Computed values

- TiRuIrGa (F-43m): DFT-r2SCAN occupation n_4s per Ga atom 1.1, Ga 4s-band center vs. VBM (occupied states) -8.35 eV, occupation n_4p per Ga atom 2.4, Ga 4p-band center vs. VBM (occupied states) -4.72 eV
- Cr6CN3 (No. 146): DFT-r2SCAN occupation n_3d per Cr atom 4.8, mean energy of the filled chromium 3d states measured from the Fermi level -2.67 eV, occupation n_2p per C atom 3.3, mean energy of the filled carbon 2p states measured from the Fermi level -4.79 eV, occupation n_2p per N atom 4.1, mean energy of the filled nitrogen 2p states measured from the Fermi level -6.21 eV
- La2AgIn (No. 123): DFT-r2SCAN occupation n_5d per La atom 2.2, mean energy of the filled lanthanum 5d states measured from the Fermi level -1.67 eV, occupation n_4f per La atom 0.1, mean energy of the filled lanthanum 4f states measured from the Fermi level -1.21 eV, occupation n_4d per Ag atom 9.7, mean energy of the filled silver 4d states measured from the Fermi level -5.00 eV
- Sr2MgZn3Ga4 (No. 115): DFT-r2SCAN occupation n_3d per Zn atom 9.9, mean energy of the filled zinc 3d states measured from the Fermi level -7.35 eV, occupation n_4s per Ga atom 1.5, mean energy of the filled gallium 4s states measured from the Fermi level -6.05 eV, occupation n_4p per Ga atom 3.1, mean energy of the filled gallium 4p states measured from the Fermi level -2.14 eV
- ScZr3 (Pmm2): DFT-r2SCAN occupation n_3d per Sc atom 1.8, mean energy of the filled scandium 3d states measured from the Fermi level -1.06 eV, occupation n_4d per Zr atom 3.1, mean energy of the filled zirconium 4d states measured from the Fermi level -1.26 eV
- NiPd12Bi3 (No. 123): DFT-r2SCAN occupation n_6p per Bi atom 2.9, mean energy of the filled bismuth 6p states measured from the Fermi level -4.64 eV
- Ce4SiBr6 (No. 55): r2SCAN+U occupation n_5d per Ce atom 1.9, mean energy of the filled cerium 5d states measured from the Fermi level -3.16 eV, occupation n_4f per Ce atom 1.2, mean energy of the filled cerium 4f states measured from the Fermi level -1.40 eV, occupation n_3p per Si atom 3.0, mean energy of the filled silicon 3p states measured from the Fermi level -1.70 eV
- SrBiF5 (No. 57): DFT-r2SCAN occupation n_6s per Bi atom 1.8, Bi 6s-band center vs. VBM (occupied states) -6.55 eV, occupation n_6p per Bi atom 1.0, Bi 6p-band center vs. VBM (occupied states) -2.81 eV, occupation n_2p per F atom 5.7, F 2p-band center vs. VBM (occupied states) -1.71 eV